According to HISS, As_{O} in m-ZrO2 (at the O site with 4 Zr neighbors (average distance 2.21 Å), spin moment 0 μB in the +5 charge state and 1 μB in the +4 charge state, with the +5 charge state in a metastable structure) (remark: it has rearranged away from the named sites; one charge is never the lowest (negative U); an unsure charge correction; such values missed their lab check) has a vertical emission energy for recombination of a conduction band electron with the defect in charge state +5 of 0.86 eV and a vertical absorption energy for exciting an electron from the defect at charge +4 to the conduction band of 5.71 eV.
According to HSE, the Te_{Si}–As_{Si} complex in Si (global-minimum configuration found for each charge state) (remark: the pair may not be bound; a charge isn't stable at this strain) has a defect level (+2/+1) above Ev with -2% biaxial strain in the (001) plane, in the energetically preferred orientation of -0.080 eV, a defect level (+2/+1) above Ev with +2% biaxial strain in the (001) plane, in the energetically preferred orientation of -0.082 eV and a Fermi level above EV at which the stable charge state changes between +2 and +1, for the lowest-energy defect orientation at -1% strain under uniaxial stress along [110] of -0.028 eV.